When a Ti interstitial ($\mathrm{Ti_{i}}$) in Ge-I (at the measured lattice, charge +1, spin 3/2, about Td symmetry, nucleus: Ti with 10 Ge at 2.57 to 2.88 Å, part of the defect and with the most spin) is calculated with r2SCAN on HSE06 geometries (remark: not checked against measurements), the nuclear quadrupole coupling constant C$_{Q}$ of ⁴⁷Ti is 0.00 MHz.

We ran HSE06 on r2SCAN geometries on a Ga atom (bonded to 4 O at 1.83 to 1.88 Å) (the lower in coupling of 2 such) in In-Ga-Zn oxide (amorphous, 2:3:1 metal atomic ratio) (undefected host, quenched structure no. 8) (remark: such values missed their lab check; a learned potential made the glass) and found that its NQCC C_Q for Ga-71 is -7.5 MHz.

When outward diffusion of F at the Si-terminated ZrSi2(021) surface (axes c < a < b, the most weakly bound atom of an adsorbed layer of 4.9 F atoms/nm² (3 per cell), with the others left on the surface, from its most stable site up to 2.58 Å deep to that on the surface) is calculated with BEEF-vdW on rescaled rev-vdW-DF2 geometries (remark: not checked against measurements; metastable, as a structure with another adatom moved lies lower; the saddle leads to a state with another adatom moved; not the effective barrier, as the route passes a lower minimum that would trap the atom), the E$_{TS}$ − E$_{IS}$ without zero-point energy is 0.75 eV.

When a near-interface oxygen vacancy in the Al$_{2}$O$_{3}$/As-terminated In$_{0.5}$Ga$_{0.5}$As(001) stack (5.2 Å into the amorphous Al2O3 from interface 1, the upper As-terminated (001) face of In0.5Ga0.5As against Al2O3, total charge 0, reaction: the O vacancy + H2 → 2 H on its cations) is calculated with r2SCAN+rVV10 + transition-state theory with a kT/h prefactor (remark: one path at one site in one model; not checked against measurements), the log10 of the zero-point-energy-corrected forward reaction frequency in Hz (s⁻¹) at 125 °C is 7.6, the log10 of the zero-point-energy-corrected forward reaction frequency in Hz (s⁻¹) at 400 °C is 10.0, the log10 of the ZPE-corrected reverse rate constant in s⁻¹ at 125 °C is -10.0 and the log10 of the ZPE-corrected reverse rate constant in s⁻¹ at 400 °C is -0.4.

When adsorbed SiHCl$_{2}$ on the mixed Ru/Si-terminated (110) surface of CsCl-type RuSi with a precoverage of 14.4 Si atoms per nm² (simulation cell of 0.97 nm² in the surface plane) is calculated with RPBE//rev-vdW-DF2 (remark: the same calculation in rev-vdW-DF2 missed its lab check on clean surfaces), the formation energy (gas-phase references: HCl, SiH$_{4}$, H$_{2}$) is -1.44 eV and the E$_{ads}$ − E$_{ads}$(clean surface), positive if weaker is 0.72 eV.

We ran HSE06 on r2SCAN geometries on an O atom (bonded to 3 In and 1 Ga; 3.60 Å from the defect) at an O vacancy holding one H (charge -1; as H on metal; the missing O was bonded to 3 Ga; nearest metals Ga at 1.9 Å, Ga at 2.2 Å, Ga at 2.5 Å, Ga at 2.5 Å and Ga at 2.9 Å) in amorphous indium gallium oxide with an atomic In:Ga ratio of 1:2 (remark: such values missed their lab check; a learned potential made the glass; metals trap two of the electrons, and in HSE06 such forms are almost never as stable as charge +1; includes a lasting rearrangement of the glass) and found that its ¹⁷O quadrupole coupling constant (C_Q) is 2.98 MHz.

When an O atom (neighbours In at 2.00 Å (which has 5 O), In at 2.09 Å (5 O), In at 2.12 Å (6 O)) in In-Ga-Zn oxide (amorphous, 10:1:1 metal atomic ratio) (pristine structure from quench run 7, 1 eV line broadening, absolute energy scale set by the measured peak of ZnO) is calculated with r2SCAN with a full core hole (remark: such values missed their lab check; a learned potential made the glass), the onset energy of the oxygen K-edge NEXAFS spectrum at the 0.25 Mb level is 531.29 eV, the centre of gravity of the oxygen K-edge X-ray absorption spectrum over 528–548 eV is 538.56 eV, the 1st peak energy in O K-XANES (of 4 peaks) is 533.0 eV, the E$_{peak}$ (O K-edge XAS, 2nd of 4 peaks) is 536.6 eV, the O K-edge XAS peak energy E$_{peak}$ (3rd of 4) is 542.2 eV and the E$_{peak}$ (O K-edge XAS, peak 4 of 4) is 544.3 eV.

When a single Zn adatom at a close-packed step of Ir(100) is calculated with transition-state theory on RPBE with r2SCAN+rVV10's prefactor (remark: the same calculation in r2SCAN+rVV10 missed its lab check on barriers), the rate constant k(25 °C) per path for descent of the step by hopping is 1.8 s⁻¹, the rate constant k(100 °C) per path for descent of the step by hopping is 570 s⁻¹, the rate constant k(250 °C) per path for descent of the step by hopping is 400000 s⁻¹ and the rate constant k(400 °C) per path for descent of the step by hopping is 1.5e+07 s⁻¹.

We ran dielectric-dependent r2SCAN hybrid on r2SCAN geometries on Al_Ga at the Ga core of the 30° Shockley partial dislocation in AsGa [#216] (Burgers vector 1/6⟨112⟩, line along ⟨110⟩, glide plane (111), core structure: glide set, with its core atoms paired along the line, one defect per 16.0 Å of line) (remark: the same calculation in r2SCAN missed its lab check in Si) and found that its E$_{b}$ to the dislocation (q = 0, E$_{b}$ > 0 attractive) is 0.04 eV.

We ran DFT (r2SCAN) on an H atom (neighbours Ga at 1.70 Å (which has 5 O), In at 1.88 Å (4 O); nearest O at 2.31 and 2.37 Å) at an O vacancy with one H 2.9 Å away (charge 0; as H on metal; the missing O was bonded to 3 In and 1 Ga; the metals nearest to the vacant site are In at 1.8 Å, In at 2.2 Å, Ga at 2.2 Å, In at 3.4 Å and In at 3.6 Å) in a-InGaZnO$_{4}$ (remark: not checked against measurements; a learned potential made the glass; it may ionize in a larger cell; this form is never the stable one in HSE06) and found that its isotropic hyperfine coupling a$_{iso}$(¹H) is 156 MHz, its ¹H HFCC (smallest-magnitude principal component) is 153 MHz, its principal value of A(¹H) with the second-largest magnitude is 155 MHz and its principal hyperfine parameter A$_{ii}$ of ¹H (largest in magnitude) is 160 MHz.

We ran ωB97X-D3(BJ) on the homogeneous gas-phase protolytic reaction between InF$_{3}$ and HBr producing InBrF$_{2}$ and HF and found that its interatomic distance R(In-Br) of the newly created bond in the first product is 2.40 Å, its Mayer bond order of the first product's new indium–bromine bond is 1.11, its charge on In in the first product from Hirshfeld population analysis is 0.82 e, its length of the new hydrogen–fluorine bond in the second reaction product is 0.93 Å and its H–F Mayer bond order in the second product (new bond) is 0.97.

We ran optB88-vdW//rev-vdW-DF2 on *CH$_{3}$CH(CH$_{3}$)OH → *CH$_{3}$C(CH$_{3}$)OH + *H on CH$_{2}$CHCH$_{2}$*-precovered Ru(0001), 2.9 CH$_{2}$CHCH$_{2}$* nm⁻² (simulation cell of 1.02 nm² in the surface plane) (remark: the same calculation in rev-vdW-DF2 missed its lab check on clean surfaces' barriers; any barrier to entering the layer is left out) and found that its transition-state level on the energy profile, with the gas-phase reactant as zero is 0.27 eV.

When Ta migration by the vacancy mechanism in V2AlC [P63/mmc] (on Al's site, paired with a vacancy of Al) is calculated with PBEsol on r2SCAN geometries (remark: not checked against measurements), the impurity–vacancy binding energy (positive if attractive) is 0.00 eV.

When the ligand transfer F* + PCl3 → Cl* + PFCl2, which hands Cl to a top Zn atom (originally bonded to 4 F and 1 O) on fluorinated wurtzite ZnO (10$\bar{1}$0) surface with an F coverage of 11.9 nm⁻² (lateral cell area of 1.34 nm²) is calculated with r2SCAN+rVV10 (remark: the product has a lower form; the surface is metastable, as it has a lower form), the d_Cl-Zn (new bond, product) is 2.34 Å.

When the reaction SiCl3I* → SiCl3* + I* on Si/Ti-terminated C54-TiSi2(131) (axes a < b < c) is calculated with harmonic transition-state theory on RPBE//rev-vdW-DF2 (remark: it probably has a faster way to split), the log₁₀(k_−1/s⁻¹), reverse step, per site with θ = 1 for each reacting adsorbate, T = 300 °C is -0.2 and the log10 of the reactive sticking probability at 300 °C is 0.0.

We ran r2SCAN+rVV10 on a neutral Sn atom on Ga's site in H-precovered GaN(0001) (H coverage of 3/4 monolayer, surface supercell of 1.05 nm²) (remark: the polar slab has an unscreened field; the reference has a trapped carrier, so it depends on that one's depth) and found that its Bader charge of the Sn atom (in the top atomic layer (a covered site)) is 1.87 e, its Bader charge of the Sn atom (in the top atomic layer (a threefold site)) is 1.55 e, its Bader charge of Sn in the third atomic layer is 2.02 e and its tin Bader charge, fifth atomic layer is 2.04 e.

We ran DFT (PBEsol) on a C interstitial ($\mathrm{C_{i}}$) in zircon (O$_{4}$SiZr) (at the lowest point of the migration energy curve) (remark: a rival form or path lies close; not checked against measurements) and found that its lowest diagonal component of the elastic dipole tensor in its principal axes, for charge state -2 and a Fermi level at the valence band edge (positive if it swells the crystal) is 10.2 eV, its middle principal elastic dipole moment at charge -2, Fermi level at VBM (sign convention: positive expands the crystal) is 14.3 eV and its maximum principal elastic dipole, charge -2, E$_{F}$ − E$_{VBM}$ = 0 (positive for expansion) is 20.8 eV.

We ran DFT (r2SCAN) on a Zn atom (bonded to 4 O; to 5 O without the defect; 2.85 Å from the defect) at an O vacancy (charge +2; the missing O was bonded to 1 Ga and 3 Zn; nearest metals Ga at 2.2 Å, Zn at 2.7 Å, Zn at 2.8 Å, Zn at 2.8 Å and Zn at 3.1 Å) in amorphous Ga-Zn oxide (Ga:Zn = 1:1) (remark: such values missed their lab check; a learned potential made the glass; includes a lasting rearrangement of the glass) and found that its ⁶⁷Zn NQCC (C_Q) is -27.0 MHz and its quadrupolar asymmetry is 0.76.

We ran HISS on Ru on Ti's site in rutile TiO2 [P42/mnm] (net spin 3 μB at charge +1 and 2 μB at charge 0, in a metastable form at charge +1) (remark: depends on the cell's size; such values missed their lab check) and found that its vertical optical emission energy, conduction band to defect, charge +1 before capture is 1.41 eV and its E$_{opt}$ (vertical), electron photoionization to the conduction band from charge 0 is 3.23 eV.

When the etch step (*O)3Si(OH) + HF(g) + NH3(g) → (*O)2SiF(OH) + *OH + NH3(g) (HF breaking the Si-O back bond, with NH3 as the proton's relay) on α-cristobalite SiO$_{2}$(101) with 4.9 single Si-OH groups per nm² (lateral cell area of 1.63 nm²) is calculated with r2SCAN+rVV10 (remark: other bonds change too; the saddle covers only a later part of the step), the ZPE(TS) − ZPE(adsorbed state) is -0.06 eV.

When an Y–N defect pair ($\mathrm{Y_{Hf}}$–$\mathrm{N_{O}}$) in hafnon (HfO$_{4}$Si) (charge 0, spin 1, about Cs symmetry, nucleus: Hf with 7 O at 2.04 to 2.30 Å and 1 N at 2.23 Å, 2.23 Å from the atom with the most spin) is calculated with hybrid DFT (HSE06), the local spin population from Voronoi analysis is -0.017 electrons, the N$_{s}$↑ − N$_{s}$↓ in the atom's PAW sphere is -0.001 electrons, the site-projected net spin of p character (PAW sphere) is -0.002 electrons and the d contribution to the site's PAW-sphere spin magnetisation is -0.017 electrons.

We ran ωB97M-V/SMD//B3LYP-D4 on the aqueous cleavage of the Mo-O bond of MoO2(OH)-OMoO2OH (a cluster model of MoO3) by HF2⁻ (3 further explicit waters, etchant at 1 mol/L, a path on which the metal first binds the new group) (remark: this method missed its lab check; the change with temperature is unreliable; a lower path may exist; the metal has fewer neighbors than in many solids, so may react far more easily than its film; the metal may hold too few waters; ωB97M-V's barriers on metals are below measured ones; forms with a further bridge, which can be much lower, were left out) and found that its Gibbs free energy barrier at 80 °C (largest rise from the reactants or any preceding minimum) is 27.8 kJ mol⁻¹ and its log10 of the Eyring rate constant per bond (s⁻¹) at 80 °C and 1 M etchant is 8.8.

We ran r2SCAN+rVV10//rev-vdW-DF2 on the fragmentation of surface-bound Co(CO)$_{3}$(NO) into Co(CO)$_{3}$ and NO adsorbates on Si-terminated CoSi$_{2}$(111) after preadsorption of 8.1 × 10¹⁴ H atoms/cm² (simulation cell of 1.12 nm² in the surface plane) (remark: the same calculation in rev-vdW-DF2 missed its lab check on clean surfaces' barriers; the layer rearranges into a lower form than its reference; counts from the reactant's rearranged layer; the top may be too high, as its layer is in a higher form than the reactant's; DFT didn't follow the whole path) and found that its E$_{TS}$ − E$_{IS}$, with the adsorbed reactant as initial state is 0.17 eV.

We ran binary-encounter-Bethe (BEB) theory on G0W0 levels//ωB97X-D3(BJ) on gaseous Al(EtCp) (name: (ethylcyclopentadienyl)aluminium) (remark: this method missed its lab check) and found that its maximum of the total ionization cross section σ$_{ion}$(E) for electron collisions is 21.4 Å².